First-principles data

- NiV5 (P2/m), +0.5% isotropic strain within the (001) plane: r²SCAN+rVV10 average volume per atom 13 Å^3/atom
- CuInAl3GaO8 (R3m): GGA-PBEsol lowest ω_opt(Γ) (< 0 if imaginary) 81.37 cm^-1
- MoInO4F (C2/m), P = 3 GPa: r2SCAN meta-GGA average volume per atom 15 Å^3/atom
- PtRhMoW (Pmmm): r2SCAN meta-GGA ΔE_f -0.2 eV atom⁻¹
- In2Al3GaAs4P2 (Cm), at 4 GPa: N12 average volume per atom 22 Å^3/atom
- SrAgZnGa2 (I-4m2): PET-OMAD-S (machine-learned potential) c44 29.50 GPa, polycrystalline Poisson's ratio ν (Hill average) 0.296, isotropic aggregate V_P 3.837 km s⁻¹, polycrystalline shear wave velocity 2.065 km s⁻¹, Debye characteristic temperature from elastic data 250.9 K
- CrRbS2 (R3m): SevenNet-l3i5 (machine-learned potential) VRH shear modulus G 29.10 GPa, Young's modulus E in the Hill approximation 73.58 GPa, c11 92.23 GPa, c12 34.41 GPa, c13 27.55 GPa, c33 104.8 GPa
- CrTa2 (P4/nmm): r2SCAN meta-GGA lowest ω_opt(Γ) (< 0 if imaginary) 59.89 cm^-1